formula, case, theory, remark, ¹¹⁵In quadrupole coupling C_Q (eQV_zz/h) [MHz], asymmetry parameter η of the electric field gradient tensor
amorphous In-Ga oxide (In:Ga = 3:1), "In atom (bonded to 5 O; 3.73 Å from the defect) at interstitial H (charge -1; as a hydroxyl; nearest metals In at 2.3 Å, In at 2.4 Å, In at 2.7 Å, In at 2.9 Å and In at 2.9 Å)", r2SCAN, "such values missed their lab check, which had only other elements; a learned potential made the glass; metals trap two of the electrons, and in HSE06 such forms are almost never as stable as charge +1", 285, 0.58